{"compound": "transition state in the aqueous cleavage of the Ge-Ge bond of GeH3-GeH3 (a cluster model of germanium) by HF2⁻ with NH4⁺", "system": "3 further explicit waters, etchant at 1 mol/L, its parts already together, direct path with no adduct; at this point: Ge-F forms, Ge-Ge breaks and H transfer", "method": "B3LYP-D4/C-PCM", "Ge-Ge distance (bond to the leaving group) [Å]": 3.520, "magnitude of the imaginary frequency [cm-1]": 566, "Ge-F distance (forming bond) [Å]": 1.847, "angle between the forming bond and the bond to the leaving group [degrees]": 173}
{"compound": "fourth transition state in the aqueous cleavage of the Ge-Ge bond of Ge(OGeH3)3-GeH3 (a cluster model of germanium under its native oxide) by F⁻", "system": "3 further explicit waters, etchant at 1 mol/L, associative path; at this point: H transfer", "method": "B3LYP-D4/C-PCM", "Ge-Ge distance (bond to the leaving group) [Å]": 4.219, "magnitude of the imaginary frequency [cm-1]": 1242}
{"compound": "the second intermediate in the aqueous cleavage of the Ge-Ge bond of Ge(GeH3)(OH)2-GeH3 (a cluster model of germanium) by F⁻", "system": "2 further explicit waters, etchant at 1 mol/L, associative path; at this point: with the bond broken and a new group on the center", "method": "B3LYP-D4/C-PCM", "Ge-Ge distance (bond to the leaving group) [Å]": 4.178, "Ge-F distance (new bond) [Å]": 1.807, "angle between the new bond and the bond to the leaving group [degrees]": 98}
{"compound": "intermediate in the aqueous cleavage of the Ge-Ge bond of GeH(GeH3)2-GeH3 (a cluster model of germanium) by F⁻ with NH4⁺", "system": "3 further explicit waters, etchant at 1 mol/L, its parts already together, direct path with no adduct; at this point: with the bond broken and a new group on the center", "method": "B3LYP-D4/C-PCM", "Ge-Ge distance (bond to the leaving group) [Å]": 4.543, "Ge-F distance (new bond) [Å]": 1.904, "angle between the new bond and the bond to the leaving group [degrees]": 136}